DFT results

The (10-11) face of Ba5As3 in P63/mcm, No. 193 (outermost layer Ba, subsurface As) was studied in r²SCAN+rVV10, where its electron work function equals 2.36 eV.

Within HSE06 on a learned potential's paths, strontium diffusion via vacancies in SrBi2O6 in P-31m, No. 162 (ion charge: 2, path: the easiest) is found to have a migration energy of 2.39 eV.

The (11-20) face of Pr4NS3Cl3 in P63mc, No. 186 (outermost layer Cl (out of PrSCl), subsurface PrS (out of PrSCl) and Pr2NSCl, from the bulk band edges) was studied in HSE06 hybrid DFT (remark: 4f levels left out), where its electron affinity (EA) equals 2.41 eV.

Within HSE06 hybrid DFT, a random alloy of Fe0.25Ga1.75O3 in R-3c is found to have a calculated band gap of 3.74 eV.

In on Si's site next to interstitial Fe in diamond cubic Si in Fd-3m was studied in HSE06 hybrid DFT, where its pairing energy for In_Si[0] + Fe_i[+] → (In_Si-Fe_i)[+] (positive = bound) equals 0.66 eV and its pairing energy for In_Si[-] + Fe_i[+] → (In_Si-Fe_i)[0] (positive = bound) equals 0.63 eV.

The (001) face of Ba3Sc2Cr2As2O5 in I4/mmm, No. 139 (outermost layer half a layer of Ba, subsurface 2 O) was studied in r2SCAN meta-GGA, where its electron work function equals 1.07 eV.

The (101) surface of CaB2C2 in I4/mcm (ending in B over C) was studied in r2SCAN meta-GGA, where its outward shift δz of outer B atoms with respect to mid-slab equals -0.25 angstrom.

Within r²SCAN+rVV10 with HSE06 band edges, substitutional nitrogen on the selenium site (NSe) in TeSe in P1, No. 1 (crystallographic site 1a located at 0.73, 0.77, 0.84) is found to have a ZPL energy for electron capture by the 0 charge state of 0.72 eV, a reorganisation energy λ for electron capture by a centre of charge 0 of 0.27 eV, a mean energy of the phonons coupled to electron capture by a center of charge 0 of 28 meV, a lower limit of the Huang-Rhys parameter for electron capture at q = 0 of 9.6, a classical barrier for nonradiative electron capture in the 0 charge state of 0.19 eV and a PL band maximum ħω_max for radiative capture of a CBM electron in charge state 0 of 0.45 eV.

The (001) surface of V3O5 in P2/c (ending in 2 O over 2 V, O, O, 2 V, O, O, 2 V, 2 O, 2 O, 2 O, 2 V and 2 O, from the bulk band edges) was studied in r²SCAN+U, where its electron affinity (EA) equals 4.18 eV.

Within r2SCAN meta-GGA, a complex of an arsenic antisite on the gallium site and a hydrogen interstitial defect (As_Ga–H_i) in zinc-blende GaAs is found to have a charge-state transition level (-/+) referenced to the VBM of 0.84 eV.

Within r²SCAN with HSE06 band edges, substitutional sulfur on the fluorine site (SF) in perovskite CsCaF3 (remark: further charges may be stable) is found to have a charge-state transition level (2+/3+) referenced to the VBM of 1.80 eV, a charge-state transition level (2+/3+) under the CBM of 7.44 eV, a charge-state transition level (+/2+) referenced to the VBM of 2.49 eV, a charge-state transition level (+/2+) under the CBM of 6.75 eV, a charge-state transition level (0/+) referenced to the VBM of 3.25 eV and a charge-state transition level (0/+) under the CBM of 5.99 eV.

The (010) face of CsBiGeS4 in P21/c, No. 14 (outermost layer half a layer of S, subsurface half a layer of S, S, Bi, Ge, Cs2S2, Ge, Bi, S and 2 S, from the bulk band edges) was studied in r²SCAN+rVV10, where its IP equals 6.04 eV.

Within r2SCAN meta-GGA, a complex of substitutional strontium on the hafnium site and substitutional tantalum on the hafnium site (SrHf–TaHf) in HfO2 in Pca21, No. 29 (remark: some electrons of Sr_Hf–Ta_Hf(-4) may be the host's own; some electrons of Sr_Hf–Ta_Hf(-5) may be the host's own; Sr_Hf–Ta_Hf(-5) may not be converged) is found to have a charge-state transition level (5-/4-) referenced to the VBM of 4.89 eV.

Within r2SCAN meta-GGA, the (110) face of alpha-Sr2GeN2 (outermost layer Ge, subsurface Sr) is found to have a specific surface energy of 0.67 J/m².

The (010) surface of CaV2O4 in P21/c (ending in O over O and Ca, from the bulk band edges) was studied in HSE06 hybrid DFT, where its IP equals 5.18 eV.

Within HSE06 hybrid DFT, Zn on Ga's site next to a vacancy of Ga in CuAu-I ordered InGaAs2 in P-4m2 (an ordered alloy) (remark: Zn_Ga–v_Ga(-2) is lower with its parts further apart; the host may rearrange around Zn_Ga–v_Ga(-2); Zn_Ga–v_Ga can rearrange into a lower defect; at or just beyond a band edge in HSE06) is found to have a charge-state transition level (3-/2-) referenced to the VBM of 0.64 eV and a charge-state transition level (3-/2-) under the CBM of -0.01 eV.

The (110) surface of BaMg12 in I4/mmm (ending in half a plane of BaMg2 over 2 Mg) was studied in r2SCAN meta-GGA, where its electron work function equals 2.93 eV.

Within r2SCAN meta-GGA, the (110) surface of double perovskite Ba2YBiO6 in Fm-3m (ending in half a plane of O over half a plane of O and Ba2YBiO2) is found to have a specific surface energy of 1.18 J/m².

HgAlBr4 in P-1 was studied in r²SCAN+rVV10, where its energy above hull (E_hull) equals 0.0 meV/atom, its atomization energy per atom equals 2.75 eV per atom, its density ρ equals 4.93 g/cm3 and its formation enthalpy with spin-orbit coupling equals -1.006 eV per atom.

V9Te8 in P1, No. 1 was studied in r2SCAN meta-GGA, where its distance between nearest vanadium atoms equals 2.60 angstrom and its nearest-neighbour bond length d(V–Te) equals 2.73 angstrom.

The (010) surface of CuBeGaSe3 in Cm (ending in CuBeGaSe3 over CuBeGaSe3, from the bulk band edges) was studied in HSE06 hybrid DFT, where its electron affinity (EA) equals 3.58 eV.

BiPoI in P3m1 was studied in r²SCAN+rVV10, where its exfoliation energy equals 18.4 meV/Å², its exfoliation energy per atom equals 104 meV/atom, its electrostatic potential step across the monolayer equals 0.84 eV and its monolayer thickness between outermost atomic centers equals 3.84 angstrom.

CuGeSe3 in P21/m, No. 11 was studied in r²SCAN+rVV10, where its stacking period per layer in the parent crystal equals 4.80 angstrom and its shortest interatomic distance between layers equals 3.17 angstrom.

MgNi2O4 in I41/amd, No. 141 was studied in r2SCAN meta-GGA, where its formation energy per atom equals -1.61 eV per atom.